Simulation summary

DFT (r2SCAN) run on TaTe2, two-dimensional structure (remark: without LO-TO splitting) finished: maximum zone-center phonon frequency (no LO-TO splitting) = 218 cm^-1
DFT (PBE) run on HfSe2 in P21/c, +1% biaxial strain in the (100) plane (remark: without LO-TO splitting) finished: maximum zone-center phonon frequency (no LO-TO splitting) = 232 cm^-1